Computed values

When the reaction [C5H7O2]* + WF6 → F* + [C5H7O2]WF5 at a full inhibitor layer of acetylacetone (enol) (bound by Hacac + NH2* → C5H7O2* + NH3; 3.4 per nm²) on a-Si3N4 surface bearing 4.3 NH2 groups and 4.3 NH groups per nm² (surface cell area 1.16 nm², p = 10 Pa) is calculated with transition-state theory on rev-vdW-DF2//r2SCAN+rVV10 (remark: not checked against measurements; a higher saddle may lie on the way; an unconfirmed saddle; its edge-sharing tetrahedra may be unusually reactive; its electronic state is in doubt; one patch of a glass that a learned potential made; the slab has a lower form; with estimated vibrations), the log10(k/s⁻¹) from the adsorbed state at 400 °C is -10.8.